Calculated properties

crystal; space group; measured; method; total magnetic moment per atom [μB/atom]
Ni3Fe; C2/m, No. 12; Ni3Fe (Cu3Au type, Pm-3m): saturation moment per atom 1.2 μB (ordered, approximate); WC; 1.11